First-principles data

crystal; system; functional; remark; Eth (thermochemical, 0 K) [eV]
dissociative ionization of gaseous RuCl2(CO) by electron impact to give RuCl2 + CO⁺ + 2 e⁻; -; r²SCAN-D4//ωB97X-D3(BJ); not checked against measurements; 15.54
gas-phase DEA reaction CoH2Cl + e⁻ → CoHCl⁻ + H; -; r²SCAN-D4//ωB97X-D3(BJ); "not checked against measurements; a ground state's spin is unsure; a species has a lower, rearranged form"; -1.06
gas-phase DEA pathway from ReO3(NH2) to the fragment anion NH2⁻ and its neutral counterpart ReO3; -; ωB97M-V//ωB97X-D3(BJ); not checked against measurements; 3.27
the gas-phase dissociative ionization e⁻ + MoF4(OH) → MoF4 + OH⁺ + 2 e⁻; -; ωB97M-V//ωB97X-D3(BJ); not checked against measurements; 16.25
gas-phase dissociative electron attachment e⁻ + Si(iBu)Cl2 → SiCl2 + iBu⁻; -; PBE0-D3(BJ)//ωB97X-D3(BJ); not checked against measurements; 2.14
gas-phase dissociative ionization e⁻ + TiMe → Ti⁺ + CH3 + 2 e⁻; -; r²SCAN-D4//ωB97X-D3(BJ); not checked against measurements; 8.89
gas-phase DEA reaction SeF5 + e⁻ → SeF4⁻ + F; -; r²SCAN-D4//ωB97X-D3(BJ); not checked against measurements; -0.88
gas-phase dissociative electron attachment e⁻ + TaMeCl2 → TaMeCl⁻ + Cl; -; ωB97M-V//ωB97X-D3(BJ); "not checked against measurements; a ground state's spin is unsure"; 3.83
gas-phase ion-pair formation e⁻ + SiEt(NMe2) → SiEt⁺ + NMe2⁻ + e⁻; -; ωB97M-V//ωB97X-D3(BJ); not checked against measurements; 10.14
the gas-phase ion-pair formation e⁻ + MoH(CO) → MoH⁻ + CO⁺ + e⁻; -; CCSD(T)//ωB97X-D3(BJ); "not checked against measurements; a ground state's spin is unsure; spin-contaminated"; 14.27
gas-phase dissociative electron attachment e⁻ + SnCl3(NHMe) → SnCl2(NHMe) + Cl⁻; -; r²SCAN-D4//ωB97X-D3(BJ); not checked against measurements; -0.20
gas-phase ion-pair formation e⁻ + SiMe(NHMe) → Si(NHMe)⁺ + CH3⁻ + e⁻; -; r²SCAN-D4//ωB97X-D3(BJ); not checked against measurements; 9.81
neutral loss of OH on electron ionization of gaseous Ti(OH)4 (products: Ti(OH)3⁺ + OH + 2 e⁻); -; B2GP-PLYP-D3(BJ)//ωB97X-D3(BJ); not checked against measurements; 11.81
the gas-phase ion-pair formation e⁻ + SnCl3I → SnCl2I⁺ + Cl⁻ + e⁻; -; B2GP-PLYP-D3(BJ)//ωB97X-D3(BJ); not checked against measurements; 8.18
gas-phase dissociative ionization e⁻ + GaMe2(NH3) → GaMe(NH3) + CH3⁺ + 2 e⁻; -; ωB97M-V//ωB97X-D3(BJ); not checked against measurements; 11.34
gas-phase dissociative electron attachment e⁻ + ZrCpH → ZrH + Cp⁻; -; r²SCAN-D4//ωB97X-D3(BJ); "not checked against measurements; a ground state's spin is unsure"; 2.77
the gas-phase dissociative electron attachment e⁻ + CCl3I → CCl2I⁻ + Cl; -; r²SCAN-D4//ωB97X-D3(BJ); not checked against measurements; 0.56
the gas-phase dissociative ionization e⁻ + HfI2 → HfI + I⁺ + 2 e⁻; -; ωB97M-V//ωB97X-D3(BJ); "not checked against measurements; includes a large, rough spin-orbit shift; spin-contaminated"; 14.05
the gas-phase dissociative electron attachment e⁻ + Pt(PF3) → Pt⁻ + PF3; -; B2GP-PLYP-D3(BJ)//ωB97X-D3(BJ); "not checked against measurements; includes a large, rough spin-orbit shift"; 1.12
F atom elimination upon electron attachment to isolated TiF4(OH2) yielding TiF3(OH2)⁻ as fragments held weakly together; -; r²SCAN-D4//ωB97X-D3(BJ); "not checked against measurements; a ground state's spin is unsure"; 5.20
the gas-phase ion-pair formation e⁻ + B(vinyl)Cl2 → B(vinyl)Cl⁺ + Cl⁻ + e⁻; -; B2GP-PLYP-D3(BJ)//ωB97X-D3(BJ); not checked against measurements; 8.25
gas-phase ion-pair formation e⁻ + GaH2Ph → GaH2⁺ + Ph⁻ + e⁻; -; ωB97M-V//ωB97X-D3(BJ); not checked against measurements; 9.55
gas-phase DEA reaction SnCl(OH) + e⁻ → Sn(OH) + Cl⁻; -; PBE0-D3(BJ)//ωB97X-D3(BJ); not checked against measurements; 0.62
the gas-phase dissociative ionization e⁻ + SiH3(OMe) → SiH2(OMe)⁺ + H + 2 e⁻; -; PBE0-D3(BJ)//ωB97X-D3(BJ); not checked against measurements; 10.83
gas-phase dissociative ionization e⁻ + AlH3(NCMe) → AlH2(NCMe) + H⁺ + 2 e⁻; NCMe: acetonitrile; B2GP-PLYP-D3(BJ)//ωB97X-D3(BJ); not checked against measurements; 16.94
gas-phase DEA reaction TiF2 + e⁻ → TiF⁻ + F; -; r²SCAN-D4//ωB97X-D3(BJ); not checked against measurements; 5.72
gas-phase dissociative electron attachment e⁻ + SiMe2(OSiH3) → SiMe(OSiH3)⁻ + CH3; -; PBE0-D3(BJ)//ωB97X-D3(BJ); not checked against measurements; 1.96
gas-phase dissociative ionization e⁻ + BH3(PMe3) → BH3 + PMe3⁺ + 2 e⁻; -; PBE0-D3(BJ)//ωB97X-D3(BJ); not checked against measurements; 9.45
gas-phase ion-pair formation e⁻ + EtSH → C2H5⁺ + SH⁻ + e⁻; parent molecule: ethanethiol; B2GP-PLYP-D3(BJ)//ωB97X-D3(BJ); not checked against measurements; 8.93
the gas-phase dissociative ionization e⁻ + NiF(OH) → NiF⁺ + OH + 2 e⁻; -; B2GP-PLYP-D3(BJ)//ωB97X-D3(BJ); not checked against measurements; 13.29
gas-phase dissociative electron attachment e⁻ + TiMeCl3 → TiCl3 + CH3⁻; -; r²SCAN-D4//ωB97X-D3(BJ); not checked against measurements; 2.42
gas-phase DEA reaction RhH(CO)2 + e⁻ → Rh(CO)2⁻ + H; -; B2GP-PLYP-D3(BJ)//ωB97X-D3(BJ); not checked against measurements; 0.31